{"compound": "aqueous conversion of [Cu(H2PO4)3(H2O)2]⁻ (square pyramidal, doublet, ligand bound by 3 phosphoryl O, protonated at phosphoryl O ×6) to [Cu(H2PO4)3(H2O)3]⁻ (octahedral, doublet, ligand bound by 2 phosphoryl O and 1 phosphoryl OH, protonated at coordinated phosphoryl O and phosphoryl O ×5)", "system": "balanced by liquid water; ligand, in any protonation state: phosphate", "method": "r²SCAN-D4/SMD//B3LYP-D4 with no outer waters", "remark": "not checked against measurements", "standard Gibbs energy change at 25 °C [kJ mol⁻¹]": 34.8}
{"compound": "aqueous conversion of [Fe(C5H7O2)(OH)(H2O)2] (distorted trigonal bipyramidal, quintet, ligand bound by 2 carbonyl O) to [Fe(C5H7O2)(OH)(H2O)] (tetrahedral, quintet, ligand bound by 2 carbonyl O)", "system": "balanced by liquid water; ligand, in any protonation state: acetylacetonate", "method": "ωB97M-V/SMD//B3LYP-D4 with no outer waters", "remark": "not checked against measurements", "standard Gibbs energy change at 25 °C [kJ mol⁻¹]": 4.4}
{"compound": "the aqueous conversion of [Hf(C6H4O2)2(OH)(H2O)2]⁻ (pentagonal bipyramidal, singlet, ligand bound by 4 phenolic O) to [Hf(C6H4O2)2(OH)(H2O)]⁻ (octahedral, singlet, ligand bound by 4 phenolic O)", "system": "balanced by liquid water; ligand, in any protonation state: catecholate", "method": "r²SCAN-D4/SMD//B3LYP-D4 with no outer waters", "remark": "not checked against measurements", "standard Gibbs energy change at 25 °C [kJ mol⁻¹]": 1.0}
{"compound": "aqueous conversion of [Ga(C9H6NO)(H2O)4]²⁺ (octahedral, singlet, ligand bound by 1 phenolic O and 1 ring N) to [Ga(C9H7NO)(OH)(H2O)4]²⁺ (octahedral, singlet, ligand bound by 1 phenolic O, protonated at ring N)", "system": "balanced by liquid water; ligand, in any protonation state: 8-hydroxyquinolinate", "method": "PBE0-D3(BJ)/SMD//B3LYP-D4 with no outer waters", "remark": "not checked against measurements", "standard Gibbs energy change at 25 °C [kJ mol⁻¹]": 24.6}
{"compound": "the aqueous conversion of [TiCl2(OH)2(H2O)2]⁻ (distorted octahedral, doublet) to [TiCl2(OH)2]⁻ (tetrahedral, doublet)", "system": "balanced by liquid water", "method": "r²SCAN-D4/SMD//B3LYP-D4 with no outer waters", "remark": "not checked against measurements", "standard Gibbs energy change at 25 °C [kJ mol⁻¹]": 9.2}
{"compound": "the aqueous conversion of [Ge(C4H4O5)(OH)3]⁻ (trigonal bipyramidal, singlet, ligand bound by 1 alcohol O and 1 carboxyl O, protonated at carboxyl O) to [Ge(C4H3O5)(OH)2(H2O)]⁻ (octahedral, singlet, ligand bound by 1 alcohol O and 2 carboxyl O)", "system": "balanced by liquid water; ligand, in any protonation state: L-malate", "method": "ωB97M-V/SMD//B3LYP-D4 with no outer waters", "remark": "not checked against measurements", "standard Gibbs energy change at 25 °C [kJ mol⁻¹]": 9.3}
{"compound": "aqueous conversion of [Y(C2H3O2)(OH)(H2O)5]⁺ (distorted dodecahedral, singlet, ligand bound by 2 carboxyl O) to [Y(C2H3O2)(OH)(H2O)6]⁺ (square antiprismatic, singlet, ligand bound by 1 carboxyl O)", "system": "balanced by liquid water; ligand, in any protonation state: acetate", "method": "ωB97M-V/SMD//B3LYP-D4 with no outer waters", "remark": "not checked against measurements", "standard Gibbs energy change at 25 °C [kJ mol⁻¹]": 13.4}
{"compound": "aqueous conversion of [WO2(C2H3O2)2(OH)(H2O)]⁻ (distorted octahedral, singlet, ligand bound by 2 carboxyl O) to [WO3(C2H3O2)(C2H4O2)]⁻ (octahedral, singlet, ligand bound by 3 carboxyl O, protonated at carboxyl O)", "system": "balanced by liquid water; ligand, in any protonation state: acetate", "method": "ωB97M-V/SMD//B3LYP-D4 with no outer waters", "remark": "not checked against measurements", "standard Gibbs energy change at 25 °C [kJ mol⁻¹]": -2.2}
{"compound": "aqueous conversion of [Bi(H3SiO4)2(H2O)3]⁺ (roughly square pyramidal, singlet, ligand bound by 2 O, protonated at O ×6) to [Bi(H3SiO4)2(H2O)4]⁺ (octahedral, singlet, ligand bound by 2 O, protonated at O ×6)", "system": "balanced by liquid water; ligand, in any protonation state: silicate", "method": "PBE0-D3(BJ)/SMD//B3LYP-D4 with no outer waters", "remark": "not checked against measurements", "standard Gibbs energy change at 25 °C [kJ mol⁻¹]": 12.1}
{"compound": "aqueous conversion of [WO2(C6H5O)(OH)2]⁻ (trigonal bipyramidal, singlet, ligand bound by 1 phenolic O) to [WO3(C6H5O)]⁻ (tetrahedral, singlet, ligand bound by 1 phenolic O)", "system": "balanced by liquid water; ligand, in any protonation state: phenolate", "method": "ωB97M-V/SMD//B3LYP-D4 with no outer waters", "remark": "not checked against measurements", "standard Gibbs energy change at 25 °C [kJ mol⁻¹]": -4.6}
{"compound": "aqueous conversion of [Ru(C2H6O7P2)(H2O)4] (octahedral, singlet, ligand bound by 2 phosphoryl O, protonated at alcohol O and phosphoryl O ×2) to [Ru(C2H6O7P2)(H2O)5] (octahedral, singlet, ligand bound by 1 phosphoryl O, protonated at alcohol O and phosphoryl O ×2)", "system": "balanced by liquid water; ligand, in any protonation state: 1-hydroxyethane-1,1-diphosphonate", "method": "ωB97M-V/SMD//B3LYP-D4 with no outer waters", "remark": "not checked against measurements", "standard Gibbs energy change at 25 °C [kJ mol⁻¹]": 11.4}
{"compound": "aqueous conversion of [Ce(NO3)(H2O)8]³⁺ (tricapped trigonal prismatic, singlet, ligand bound by 1 O) to [Ce(NO3)(H2O)7]³⁺ (capped square antiprismatic, singlet, ligand bound by 2 O)", "system": "balanced by liquid water; ligand, in any protonation state: nitrate", "method": "ωB97M-V/SMD//B3LYP-D4 with no outer waters", "remark": "not checked against measurements", "standard Gibbs energy change at 25 °C [kJ mol⁻¹]": -15.6}
{"compound": "aqueous conversion of [VOF(OH)2(H2O)]⁻ (distorted trigonal bipyramidal, doublet) to [VOF(OH)2]⁻ (tetrahedral, doublet)", "system": "equation balanced using liquid H2O", "method": "ωB97M-V/SMD//B3LYP-D4 with no outer waters", "remark": "not checked against measurements", "standard Gibbs energy change at 25 °C [kJ mol⁻¹]": 15.8}
{"compound": "aqueous conversion of [Co(C8H4O4)(H2O)5] (octahedral, quartet, ligand bound by 1 carboxyl O) to [Co(C8H4O4)(H2O)4] (octahedral, quartet, ligand bound by 2 carboxyl O)", "system": "balanced by liquid water; ligand, in any protonation state: phthalate", "method": "r²SCAN-D4/SMD//B3LYP-D4 with no outer waters", "remark": "not checked against measurements", "standard Gibbs energy change at 25 °C [kJ mol⁻¹]": 10.0}
{"compound": "the aqueous conversion of [V(C3H2O4)(H2O)4]⁺ (octahedral, triplet, ligand bound by 2 carboxyl O) to [V(C3H3O4)(OH)(H2O)3]⁺ (octahedral, triplet, ligand bound by 2 carboxyl O, protonated at carboxyl O)", "system": "balanced by liquid water; ligand, in any protonation state: malonate", "method": "LC-ωPBE-D3(BJ)/SMD//B3LYP-D4 with no outer waters", "remark": "not checked against measurements", "standard Gibbs energy change at 25 °C [kJ mol⁻¹]": 17.1}
{"compound": "aqueous conversion of [Ti(C2O4)(H2O)4]⁺ (octahedral, doublet, ligand bound by 2 carboxyl O) to [Ti(C2O4)(H2O)5]⁺ (pentagonal bipyramidal, doublet, ligand bound by 2 carboxyl O)", "system": "balanced by liquid water; ligand, in any protonation state: oxalate", "method": "r²SCAN-D4/SMD//B3LYP-D4 with no outer waters", "remark": "not checked against measurements", "standard Gibbs energy change at 25 °C [kJ mol⁻¹]": 10.1}
{"compound": "the aqueous conversion of [Hf(C4H3O6)(H2O)5]⁺ (dodecahedral, singlet, ligand bound by 1 alcohol O and 2 carboxyl O, protonated at alcohol O) to [Hf(C4H3O6)(H2O)4]⁺ (capped octahedral, singlet, ligand bound by 1 alcohol O and 2 carboxyl O, protonated at alcohol O)", "system": "balanced by liquid water; ligand, in any protonation state: L-tartrate", "method": "PBE0-D3(BJ)/SMD//B3LYP-D4 with no outer waters", "remark": "not checked against measurements", "standard Gibbs energy change at 25 °C [kJ mol⁻¹]": -3.0}
{"compound": "aqueous conversion of [Mn(C2O4)(OH)(H2O)3]⁻ (octahedral, sextet, ligand bound by 2 carboxyl O) to [Mn(C2O4)(OH)(H2O)2]⁻ (trigonal bipyramidal, sextet, ligand bound by 2 carboxyl O)", "system": "balanced by liquid water; ligand, in any protonation state: oxalate", "method": "LC-ωPBE-D3(BJ)/SMD//B3LYP-D4 with no outer waters", "remark": "not checked against measurements", "standard Gibbs energy change at 25 °C [kJ mol⁻¹]": -7.4}
{"compound": "aqueous conversion of [Bi(C2H7NO)(OH)(H2O)3]²⁺ (pentagonal pyramidal, singlet, ligand bound by 1 alcohol OH and 1 amine N, protonated at coordinated alcohol O) to [Bi(C2H6NO)(H2O)6]²⁺ (dodecahedral, singlet, ligand bound by 1 alcohol O and 1 amine N)", "system": "balanced by liquid water; ligand, in any protonation state: ethanolamine", "method": "ωB97M-V/SMD//B3LYP-D4 with 12 explicit outer waters and a learned potential's vibrations", "remark": "not checked against measurements; unsure by about 10 kJ/mol", "standard Gibbs energy change at 25 °C [kJ mol⁻¹]": 7.0}
{"compound": "aqueous conversion of [TiF2(OH)3(H2O)]²⁻ (octahedral, doublet) to [TiF2(OH)3]²⁻ (trigonal bipyramidal, doublet)", "system": "equation balanced using liquid H2O", "method": "ωB97M-V/SMD//B3LYP-D4 with 12 explicit outer waters and a learned potential's vibrations", "remark": "not checked against measurements; unsure by about 10 kJ/mol", "standard Gibbs energy change at 25 °C [kJ mol⁻¹]": 3.0}
{"compound": "aqueous conversion of [Mn(SO4)(OH)(H2O)4]⁻ (distorted octahedral, sextet, ligand bound by 1 sulfuryl O) to [Mn(SO4)(OH)(H2O)3]⁻ (trigonal bipyramidal, sextet, ligand bound by 1 sulfuryl O)", "system": "balanced by liquid water; ligand, in any protonation state: sulfate", "method": "LC-ωPBE-D3(BJ)/SMD//B3LYP-D4 with no outer waters", "remark": "not checked against measurements", "standard Gibbs energy change at 25 °C [kJ mol⁻¹]": -12.1}
{"compound": "the aqueous conversion of [In(C3H4N2)2(OH)(H2O)3]²⁺ (octahedral, singlet, ligand bound by 2 ring N, protonated at ring N ×2) to [In(C3H4N2)2(OH)(H2O)2]²⁺ (trigonal bipyramidal, singlet, ligand bound by 2 ring N, protonated at ring N ×2)", "system": "balanced by liquid water; ligand, in any protonation state: imidazole", "method": "LC-ωPBE-D3(BJ)/SMD//B3LYP-D4 with no outer waters", "remark": "not checked against measurements", "standard Gibbs energy change at 25 °C [kJ mol⁻¹]": 8.9}
{"compound": "the aqueous conversion of [Zr(C4H4O5)(H2O)5]²⁺ (distorted capped trigonal prismatic, singlet, ligand bound by 1 alcohol O and 1 carboxyl O, protonated at carboxyl O) to [Zr(C4H5O5)(OH)(H2O)4]²⁺ (pentagonal bipyramidal, singlet, ligand bound by 1 alcohol OH and 1 carboxyl O, protonated at carboxyl O and coordinated alcohol O)", "system": "balanced by liquid water; ligand, in any protonation state: L-malate", "method": "PBE0-D3(BJ)/SMD//B3LYP-D4 with no outer waters", "remark": "not checked against measurements", "standard Gibbs energy change at 25 °C [kJ mol⁻¹]": 5.1}
{"compound": "aqueous conversion of [WF3(OH)2(H2O)]⁻ (octahedral, triplet) to [WF3(OH)2]⁻ (trigonal bipyramidal, triplet)", "system": "equation balanced using liquid H2O", "method": "PBE0-D3(BJ)/SMD//B3LYP-D4 with no outer waters", "remark": "not checked against measurements; a species may have a lower form", "standard Gibbs energy change at 25 °C [kJ mol⁻¹]": 9.9}
{"compound": "the aqueous conversion of [Ce(C4H4O4)(H2O)8]⁺ (capped square antiprismatic, doublet, ligand bound by 1 carboxyl O) to [Ce(C4H4O4)(H2O)7]⁺ (dodecahedral, doublet, ligand bound by 1 carboxyl O)", "system": "balanced by liquid water; ligand, in any protonation state: succinate", "method": "r²SCAN-D4/SMD//B3LYP-D4 with no outer waters", "remark": "not checked against measurements; Ce's f orbital was held fixed, which can move it by several kJ/mol", "standard Gibbs energy change at 25 °C [kJ mol⁻¹]": 13.5}
{"compound": "aqueous conversion of [Sr(C5H7O2)(OH)(H2O)5] (distorted dodecahedral, singlet, ligand bound by 2 carbonyl O) to [Sr(C5H7O2)(OH)(H2O)4] (capped trigonal prismatic, singlet, ligand bound by 2 carbonyl O)", "system": "balanced by liquid water; ligand, in any protonation state: acetylacetonate", "method": "LC-ωPBE-D3(BJ)/SMD//B3LYP-D4 with no outer waters", "remark": "not checked against measurements", "standard Gibbs energy change at 25 °C [kJ mol⁻¹]": -5.0}
{"compound": "aqueous conversion of [As(PO4)(OH)2]²⁻ (trigonal pyramidal, singlet, ligand bound by 1 phosphoryl O) to [AsO(HPO4)(OH)]²⁻ (trigonal pyramidal, singlet, ligand bound by 1 phosphoryl O, protonated at phosphoryl O)", "system": "balanced by liquid water; ligand, in any protonation state: phosphate", "method": "ωB97M-V/SMD//B3LYP-D4 with no outer waters", "remark": "not checked against measurements", "standard Gibbs energy change at 25 °C [kJ mol⁻¹]": 10.8}
{"compound": "the aqueous conversion of [Y(NH2O)(H2O)6]²⁺ (distorted dodecahedral, singlet, ligand bound by 1 O on N and 1 amine N) to [Y(NH2OH)(OH)(H2O)6]²⁺ (dodecahedral, singlet, ligand bound by 1 O on N, protonated at amine N)", "system": "balanced by liquid water; ligand, in any protonation state: hydroxylamine", "method": "PBE0-D3(BJ)/SMD//B3LYP-D4 with no outer waters", "remark": "not checked against measurements", "standard Gibbs energy change at 25 °C [kJ mol⁻¹]": 9.2}
{"compound": "aqueous conversion of [Hf(C6H5O3)(OH)(H2O)4]²⁺ (pentagonal bipyramidal, singlet, ligand bound by 1 carbonyl O and 1 phenolic O) to [Hf(C6H5O3)(OH)(H2O)5]²⁺ (dodecahedral, singlet, ligand bound by 1 carbonyl O and 1 phenolic O)", "system": "balanced by liquid water; ligand, in any protonation state: maltolate", "method": "ωB97M-V/SMD//B3LYP-D4 with 12 explicit outer waters and a learned potential's vibrations", "remark": "not checked against measurements; unsure by about 10 kJ/mol", "standard Gibbs energy change at 25 °C [kJ mol⁻¹]": 19.0}
{"compound": "aqueous conversion of [Cu(C4H4O5)(H2O)3]⁻ (roughly seesaw, singlet, ligand bound by 1 carboxyl O, protonated at alcohol O) to [Cu(C4H4O5)(H2O)]⁻ (T-shaped, singlet, ligand bound by 1 alcohol OH and 1 carboxyl O, protonated at coordinated alcohol O)", "system": "balanced by liquid water; ligand, in any protonation state: L-malate", "method": "LC-ωPBE-D3(BJ)/SMD//B3LYP-D4 with no outer waters", "remark": "not checked against measurements", "standard Gibbs energy change at 25 °C [kJ mol⁻¹]": -19.6}
{"compound": "aqueous conversion of [VO(C2H6O7P2)(H2O)3] (distorted octahedral, doublet, ligand bound by 2 phosphoryl O, protonated at alcohol O and phosphoryl O ×2) to [VO(C2H6O7P2)(H2O)2] (octahedral, doublet, ligand bound by 1 alcohol OH and 2 phosphoryl O, protonated at coordinated alcohol O and phosphoryl O ×2)", "system": "balanced by liquid water; ligand, in any protonation state: 1-hydroxyethane-1,1-diphosphonate", "method": "PBE0-D3(BJ)/SMD//B3LYP-D4 with no outer waters", "remark": "not checked against measurements", "standard Gibbs energy change at 25 °C [kJ mol⁻¹]": -4.4}
{"compound": "the aqueous conversion of [Ti(C3H2O4)2(OH)(H2O)]⁻ (octahedral, singlet, ligand bound by 4 carboxyl O) to [Ti(C3H2O4)2(OH)]⁻ (square pyramidal, singlet, ligand bound by 4 carboxyl O)", "system": "balanced by liquid water; ligand, in any protonation state: malonate", "method": "r²SCAN-D4/SMD//B3LYP-D4 with no outer waters", "remark": "not checked against measurements", "standard Gibbs energy change at 25 °C [kJ mol⁻¹]": 14.4}